Simulation summary

Q: What does PET-MAD-S 1.6 (machine-learned potential) give for ordered Pt<sub>3</sub>Al<sub>0.5</sub>Ga<sub>0.5</sub> in Fm-3m (m/n superlattice, m = 1, n = 1)?
A: The average volume per atom is 15 Å³ per atom.

Task: estimate the r2SCAN meta-GGA result for Rb4ZnCdPbSn in Cm.
Answer: hole effective mass m<sub>h</sub>* harmonically averaged over directions 0.994 mₑ

Q: What does DFT-LDA give for a freestanding sheet of cadmium dibromide (CdBr<sub>2</sub>) (bilayer, parallel stacking, Br over Br)?
A: The interlayer binding energy E<sub>b</sub> of the two sheets is 0.058 J/m².

Task: estimate the r2SCAN meta-GGA result for EuLiTeH in P4/nmm.
Answer: magnetic moment per atom 1.8 Bohr magnetons per atom

Task: estimate the DFT (PBEsol) result for RhCo<sub>4</sub> in I4/m.
Answer: E<sub>form</sub> 0.1 eV atom⁻¹

Task: estimate the WC result for hexagonal Ti<sub>3</sub>Sn.
Answer: optical reflectivity at a wavelength of 589 nm 53.49 %, real part of the complex refractive index at 589 nm 3.084, extinction coefficient k at 589 nm 3.138, real part of the complex refractive index at 193 nm 1.306 and extinction coefficient k at 193 nm 2.451

Q: What does DFT (PBEsol) give for ordered Ba<sub>0.5</sub>Ca<sub>0.5</sub>ZnBiH in Pm (m/n superlattice, m = 1, n = 1)?
A: The calculated VBM–CBM gap is 0.5 eV.

Q: What does PET-OMat-S (machine-learned potential) give for FeCo<sub>3</sub>Al<sub>2</sub> in P4/mmm?
A: The average volume per atom is 12 Å³ per atom.

Q: What does r2SCAN meta-GGA give for NaAgCdSe<sub>2</sub> in P3m1 (remark: doubtful: the gap is so narrow that the bands may be inverted)?
A: The hole effective mass m<sub>h</sub>* harmonically averaged over directions is 0.252 mₑ.

Q: What does SevenNet-l3i5 (machine-learned potential) give for IrRuO<sub>4</sub> in P2<sub>1</sub> (m/n superlattice, m = 2, n = 2)?
A: The K<sub>0</sub> is 277 GPa.

Q: What does r2SCAN meta-GGA give for ordered Fe<sub>3</sub>Al<sub>0.5</sub>Ga<sub>0.5</sub> in Pmmm (m/n superlattice, m = 3, n = 3)?
A: The calculated VBM–CBM gap is 0.0 eV.

Task: estimate the r2SCAN meta-GGA result for Ti<sub>2</sub>CdAu in Pmm2 (m/n superlattice, m = 3, n = 3).
Answer: D(E) averaged from about 0.4 eV below to about 0.4 eV above E<sub>F</sub> 0.708 states/eV per atom

Q: What does HSE06 hybrid DFT give for RbKH2S2O6 in P1 (1 + 1 superlattice)?
A: The E<sub>form</sub> is -1.5 eV atom⁻¹.

Task: estimate the TASK result for AgPN<sub>2</sub> in I-42d.
Answer: effective mass of electrons 0.47 mₑ

Q: What does r2SCAN meta-GGA give for Fe<sub>2</sub>Co<sub>2</sub>Ni<sub>3</sub>Pd<sub>3</sub> in Pc (m/n superlattice, m = 2, n = 2) (remark: doubtful: it includes the strain energy of another functional's geometry)?
A: The E<sub>form</sub> is 0.0 eV atom⁻¹.

Task: estimate the r2SCAN meta-GGA result for Ta<sub>6</sub>WIr<sub>5</sub> in Cmmm.
Answer: average volume per atom 16 Å³ per atom

Task: estimate the r2SCAN+D4 result for ordered Al<sub>0.5</sub>Ga<sub>0.5</sub>N in P3m1 (m/n superlattice, m = 1, n = 1).
Answer: effective mass of electrons 0.25 mₑ

Q: What does TM give for ScGa2 in P6/mmm?
A: The calculated VBM–CBM gap is 0.0 eV.

Q: What does DFT-LDA give for FePtNi<sub>2</sub> in I-4m2?
A: The D(E) averaged from about 0.4 eV below to about 0.4 eV above E<sub>F</sub> is 1.116 states/eV per atom, the near-E<sub>F</sub> spin polarization is -35.80 % and the highest spin moment of any atom is 2.907 μB.

Task: estimate the optB88-vdW result for CoAgPtNiAl<sub>4</sub> in Pmmm (m/n superlattice, m = 1, n = 1) (remark: doubtful: it includes the strain energy of another functional's geometry).
Answer: E<sub>form</sub> -0.6 eV atom⁻¹

Q: What does HSE06 hybrid DFT give for ordered Hf<sub>0.5</sub>Ti<sub>0.5</sub>Pd<sub>3</sub> in P4/mmm (m/n superlattice, m = 2, n = 2) (remark: doubtful: it includes the strain energy of another functional's geometry)?
A: The E<sub>form</sub> is -0.9 eV atom⁻¹.

Task: estimate the mBEEF result for CoNi in P4/nmm.
Answer: calculated VBM–CBM gap 0.0 eV

Q: What does TM give for MgCo<sub>2</sub>In in P4/mmm (remark: doubtful: it includes the strain energy of another functional's geometry)?
A: The E<sub>form</sub> is 0.1 eV atom⁻¹.

Q: What does DFT (PBEsol) give for ordered YSi<sub>0.5</sub>Ge<sub>0.5</sub> in Amm2 (m/n superlattice, m = 1, n = 1)?
A: The D(E) averaged from about 0.4 eV below to about 0.4 eV above E<sub>F</sub> is 0.519 states/eV per atom.